[DFT (r2SCAN)] Pb3Hg3SeTe4S [Cm]: mh* (harmonic average over directions) = 0.508 m_0, enthalpy of mixing ΔH_mix from the Cm end members Pb3Hg3SeTe5 and Pb3Hg3SeS5 = 22.23 meV atom⁻¹
[TPSS] TiNbCSn [P-6m2], Ga substituting for Sn (next to 6 Nb and 6 Sn), 1 in 8 (remark: doubtful: it includes the strain energy of another functional's geometry): substitutional energy = -0.53 eV
[DFT-PBEsol] PrBi2O4I [No. 123], neutral Bi on the I site (Bi_I), 32-atom cell: near-Fermi-level density of states (DOS, window half-width ≈ 0.4 eV) = 0.793 states/eV per atom, spin polarization near the Fermi level = 90.69 %, net magnetic moment of the simulation cell (spin only) = 6.461 μB, largest local spin magnetic moment μ_spin = 1.631 μB
[DFT (r2SCAN)] Ga2Al3 [No. 166], neutral Al-site vacancy (V_Al) (next to 9 Al and 3 Ga), 65-atom cell, Al-rich (remark: doubtful): ΔEf = 0.43 eV
[HSEsol] Pt2AgB [No. 11], (110) surface plane, 12.5 Å film (remark: doubtful: it includes the strain energy of another functional's geometry): surface energy γ = 1.64 J/m²
[DFT-PBEsol] KNaS [P4/nmm], neutral K-on-Na antisite, 24-atom cell, from the pure elements: ΔEf = 0.50 eV
[r²SCAN+D3(BJ)-ATM] ThOI2 [No. 160], 2D form, 4 layers: CBM depth below vacuum = 4.13 eV
[r²SCAN+SOC] Ga3B2P3Sb2 [R3m], (11-20) surface, 7.5 Å film: ionization potential (IP) = 5.03 eV
[PET-OMat-S (machine-learned potential)] BaGdAuSe3 [No. 63], neutral Se-site vacancy (V_Se) (next to 2 Au, 2 Ba and 2 Gd), 36-atom cell, from the pure elements: ΔEf = 1.62 eV
[DFT-PBEsol] TaCo2Ni [R-3m]: lowest optical-branch frequency at the BZ center (negative for an imaginary mode) = 104.0 cm-1
[r²SCAN+SOC] HfTaSi [P4/nmm], (100) surface, 7.6 Å film: WF = 4.20 eV
[hybrid DFT (HSE06)] ScHfIrPd [F-43m], (110) surface, 6.9 Å film: near-Fermi-level density of states (DOS, window half-width ≈ 0.2 eV) = 0.594 states/eV per atom